Computed values

At the r²SCAN+U level, NaNi(SO4)F·2H2O in P2_1/m shows an effective electron mass at 7° to the ab-plane normal of 23 m_0.